DFT results

When cubic UNi₂Sn is calculated with N12, the elastic constant C44 is 35.88 GPa, the Poisson's ratio (Hill average) is 0.356, the longitudinal speed of sound in a polycrystal is 4.200 km/s, the transverse speed of sound in a polycrystal is 1.986 km/s and the elastic Debye temperature is 261.5 K.